(111) twin boundary in MnP-type NiSi with interstitial hydrogen, 0.88 solute atoms/nm² by PBEsol (remark: not checked against measurements) → segregation energy relative to the equivalent site in bulk NiSi (negative if bound), most stable site -0.79 eV